Formula  Symmetry  Theory  Result
CaPd4In6  I-42m  r2SCAN  resistivity times mean free path along worst axis 19.4 ×10⁻¹⁶ Ω m²
BaAc2ZnO5  I4/mcm  r2SCAN  calculated band gap 3.96 eV
Hf3NbZn8  R3m  r2SCAN  bulk modulus 129 GPa
Ca3Pt7Si4  C2/m  r2SCAN  mean Bader basin volume (Ca) 11.8 Å³; mean Bader basin volume (Pt) 22.1 Å³; mean Bader basin volume (Si) 11.9 Å³
Mg2MnPd6  P42/mnm  r2SCAN  mean Bader charge (Mg) 1.60 e; mean Bader charge (Mn) 0.80 e; mean Bader charge (Pd) -0.67 e
C26H32N2O13  C2  r2SCAN+rVV10  field gradient Vzz (N) -7.01 ×10²¹ V/m²; field gradient's asymmetry (N) 0.45; quadrupole coupling size (N) 3.47 MHz; highest NQR line (N) 2.99 MHz
CoNiZn2  P4/mmm  r2SCAN  electrons per atom (filled shells, Co 3d) 8.0; band centre from the Fermi level (filled shells, Co 3d) -1.83 eV; electrons per atom (filled shells, Ni 3d) 9.1; band centre from the Fermi level (filled shells, Ni 3d) -1.61 eV; electrons per atom (filled shells, Zn 3d) 10; band centre from the Fermi level (filled shells, Zn 3d) -7.24 eV
BaCaPtO3  C2/m  HSE06  calculated band gap 2.19 eV